4H-SiC, S-on-C substitution adjacent to a Si monovacancy (S_C–V_Si), 4H polytype, charge +1, spin 3/2, on the hexagonal site of Si and the quasi-cubic site of C, about Cs symmetry, nucleus: C with 4 Si at 1.88 to 1.89 Å, 2.91 Å from the atom with the most spin, mean of 2 alike
functional: HSE06
remark: a state with opposed spins is lower; the ground state is unsure
isotropic ¹³C hyperfine coupling a: 6.41 MHz
axial ¹³C hyperfine coupling b (A∥ = a + 2b): 1.78 MHz
net spin on the atom (in its Voronoi cell): 0.047 electrons
net s spin on the atom (in its PAW sphere): 0.004 electrons
net p spin on the atom (in its PAW sphere): 0.027 electrons

diamond (C), Na on a lattice site (Na_C), charge -2, spin 1/2, about C3v symmetry, nucleus: C with 4 C at 1.54 to 1.56 Å, 3.83 Å from the atom with the most spin, mean of 3 alike
functional: r²SCAN on HSE06 geometries
remark: in a test radical the isotropic part was over 25% off the all-electron value
isotropic ¹³C hyperfine coupling a: 7.61 MHz
axial ¹³C hyperfine coupling b (A∥ = a + 2b): 0.58 MHz